{"formula": "trigonal Mg2PCl", "sg": "No. 156", "xc": "GGA-PBE", "lattice parameter along the a axis [Å]": 3.951, "unit cell dimension c [Å]": 6.514, "D_calc [g/cm3]": 2.169, "average nearest-neighbour interatomic distance [Å]": 2.514, "shortest interatomic contact [Å]": 2.456}
{"formula": "SrGaAl", "case": "(11-20) film, thickness t ≈ 11 Å", "xc": "GGA-PBE", "theoretical energy gap [eV]": 0.0}